Task: estimate the HSE06 ΔSCF on r²SCAN geometries result for the O atom (of those within 4 Å) whose 1s level changes most at interstitial H (charge -1) in In-Ga-Zn oxide (amorphous, 4:1:1 metal atomic ratio) (remark: not checked against measurements; a learned potential made the glass; some sites aren't minima in HSE06; some sites include a lasting rearrangement of the glass; most sites probably have a lower form).
Answer: scatter (1σ) of the core-level O 1s binding-energy shift (over 28 sites) 0.43 eV

Q: What does HSE06 ΔSCF on r²SCAN geometries give for a hydroxyl's O at an O vacancy holding two H (charge +2) in non-crystalline Ga$_{2}$O$_{3}$ (remark: a learned potential made the glass)?
A: The scatter (1σ) of the core-level O 1s binding-energy shift (over 8 sites) is 0.45 eV.

Task: estimate the LAK ΔSCF on r²SCAN geometries result for a hydroxyl's O at interstitial H (charge -1; with two electrons trapped on metals) in amorphous ternary oxide containing indium and gallium in a mole ratio of 1 to 5 (remark: a learned potential made the glass; some sites may ionize in a larger cell; some sites aren't minima in HSE06; most sites include a lasting rearrangement of the glass; most sites are probably less stable than at charge +1).
Answer: scatter (1σ) of the core-level O 1s binding-energy shift (over 33 sites) 0.50 eV